Computed values

| compound | space group | system | functional | remark | result |
|---|---|---|---|---|---|
| SiC | F-43m | under a constant hydrostatic pressure of 4 GPa, in tension along [100], other stresses relaxed, stress and strain counted from the hydrostatic state | r²SCAN | - | volume change (at 15% tensile strain) 9.7 %; volume change (at 17.5% tensile strain) 11.8 %; volume change (at 20% tensile strain) 13.8 %; volume change (at 22.5% tensile strain) 16.2 %; volume change (at 25% tensile strain) 18.8 %; volume change (at 27.5% tensile strain) 21.5 % |
| AlAs | F-43m | in hydrostatic tension | r²SCAN | - | volume change (at 12% mean linear strain) 40.5 %; volume change (at 14% mean linear strain) 48.2 %; volume change (at 16% mean linear strain) 56.1 %; volume change (at 18% mean linear strain) 64.3 %; volume change (at 20% mean linear strain) 72.8 % |
| RuSi | Pm-3m | tensile loading in the [221] direction, uniaxial stress state | r²SCAN | past the first instability in r2SCAN | volume change (at 7.5% tensile strain) 3.0 %; volume change (at 10% tensile strain) 4.1 %; volume change (at 12.5% tensile strain) 5.3 %; volume change (at 15% tensile strain) 6.4 %; volume change (at 17.5% tensile strain) 7.5 %; volume change (at 20% tensile strain) 8.6 % |
| NTi | Fm-3m | biaxial tension, ε_xx = ε_yy, σ_zz = 0, z ⊥ (110) | r²SCAN | run without spin, though a magnetic state lies lower at the highest stress; past the first instability in r2SCAN | volume change (at 8% biaxial strain) 12.2 % |
| Ti2AlC | P63/mmc | MAX-phase structure, in tension along [2-1-10], other stresses relaxed | r²SCAN | - | volume change (at 15% tensile strain) 9.1 %; volume change (at 17.5% tensile strain) 10.4 %; volume change (at 20% tensile strain) 11.1 %; volume change (at 21.2% tensile strain) 10.9 %; volume change (at 22.5% tensile strain) 8.5 % |
| CW | P-6m2 | WC-type phase, hydrostatically compressed to 8 GPa, then sheared along [1-100] on (0001), other stresses kept at their preload values, stress and strain measured from the preloaded state | r²SCAN | - | volume change (at 1.4% shear strain) 0.0 %; volume change (at 3.5% shear strain) 0.1 %; volume change (at 7% shear strain) 0.3 %; volume change (at 10.5% shear strain) 0.8 %; volume change (at 12.2% shear strain) 1.0 %; volume change (at 14% shear strain) 1.3 % |
| AlSb | F-43m | fully relaxed (111)[1-10] shear deformation | r²SCAN | - | volume change (at 1.4% shear strain) 0.0 %; volume change (at 3.5% shear strain) 0.0 %; volume change (at 7% shear strain) -0.1 %; volume change (at 10.5% shear strain) -0.3 %; volume change (at 14% shear strain) -0.5 %; volume change (at 17.5% shear strain) -0.9 % |
| HfSi₂ | Cmcm | C49 structure with c < a < b, stretched along [001], all other stresses fully relaxed | r²SCAN | - | volume change (at 1% tensile strain) 0.4 %; volume change (at 2.5% tensile strain) 1.2 %; volume change (at 5% tensile strain) 2.4 %; volume change (at 7.5% tensile strain) 3.4 %; volume change (at 10% tensile strain) 4.5 % |
| CoFe | Pm-3m | fully relaxed (112)[-1-11] shear deformation | PBEsol | - | volume change (at 1.4% shear strain) 0.0 %; volume change (at 3.5% shear strain) 0.0 %; volume change (at 7% shear strain) 0.0 %; volume change (at 10.5% shear strain) 0.0 %; volume change (at 14% shear strain) 0.0 %; volume change (at 17.5% shear strain) -0.1 % |
| Ge | Fd-3m | ordered alloy with Sn substituting for 1 of 16 Ge atoms, neutral Ge₁₅Sn supercell, space group R3m, uniaxial tension along [111], all other stress components relaxed | r²SCAN | - | volume change (at 15% tensile strain) 12.0 %; volume change (at 17.5% tensile strain) 14.0 %; volume change (at 20% tensile strain) 16.0 % |
| O₂Ti | I4₁/amd | anatase, uniaxial-stress tensile loading along [110] | r²SCAN | - | volume change (at 1% tensile strain) 0.2 %; volume change (at 2.5% tensile strain) 0.4 %; volume change (at 5% tensile strain) 0.9 % |
| GaAs | F-43m | ordered alloy with Al on 1 of 8 Ga sites, neutral Ga7AlAs8 cell of symmetry F-43m, in shear on (111) along [11-2], other stresses relaxed | r²SCAN | - | volume change (at 42% shear strain) -4.9 %; volume change (at 45.5% shear strain) -5.8 % |
| InAs | F-43m | in uniaxial strain normal to (111), lateral lattice held | r²SCAN | - | volume change (at 18% tensile strain) 18.0 % |
| Ni | Fm-3m | tensile loading in the [211] direction, uniaxial stress state | PBEsol | - | volume change (at 1% tensile strain) 0.4 %; volume change (at 2.5% tensile strain) 1.1 %; volume change (at 5% tensile strain) 2.3 %; volume change (at 7.5% tensile strain) 3.4 % |
| F₂Sr | Fm-3m | fluorite structure, uniaxial tension along [100], all other stress components relaxed | r²SCAN | - | volume change (at 15% tensile strain) 7.7 % |
| Ru | P6₃/mmc | ordered alloy with Al substituting for 1 of 16 Ru atoms, neutral Ru₁₅Al supercell, space group P-6m2, uniaxial tension along [0001], all other stress components relaxed | r²SCAN | run without spin, though a magnetic state lies lower at the highest stress | volume change (at 15% tensile strain) 8.5 %; volume change (at 17.5% tensile strain) 10.0 % |